DFT (r2SCAN) run on trigonal Ni-Cu-In compound Ni3Cu5In4 (P-3m1, #164), (10-10) face, film thickness 7.4 Å finished: work function φ = 4.43 eV
DFT (r2SCAN) run on trigonal InGa5AsSb5 (P3m1, #156), Se_Sb defect (site 1 of 5), 1-in-20 replacement (remark: doubtful) finished: substitution energy E_sub = -0.08 eV